Computed values

formula, case, method, remark, result
AsH₃ on clean In₀.₅Ga₀.₅As(110), "coverage 0.69 per nm², intact", r2SCAN+rVV10, the alloy is an ordered stand-in, surface distortion energy 0.10 eV; deformation energy of the adsorbate 0.09 eV; adsorbate-surface interaction energy E_int at the adsorbed geometry -0.83 eV; nonlocal dispersion contribution to the adsorption energy -0.18 eV; change in vibrational zero-point energy (ZPE) due to adsorption 0.05 eV; largest harmonic wavenumber of the adsorbed species 2254 cm-1
Hf(NMe2)4 adsorbed on bare Au(111), "coverage 0.86 per nm², intact", r2SCAN+rVV10, the real surface's reconstruction is left out, surface distortion energy 0.15 eV; deformation energy of the adsorbate 0.95 eV; adsorbate-surface interaction energy E_int at the adsorbed geometry -3.08 eV; nonlocal dispersion contribution to the adsorption energy -1.29 eV